formula; symmetry; functional; resistivity at 300 K of a square wire 8 nm wide in r2SCAN [μΩ cm]
Cu₄KS₃; P4/mmm, #123; DFT-r2SCAN; 83.6
Au₂Cd; Immm, #71; DFT-r2SCAN; 15.3
NaVB4; P6/mmm; DFT-r2SCAN; 53.0
Ga₂La; P6/mmm, #191; DFT-r2SCAN; 62.4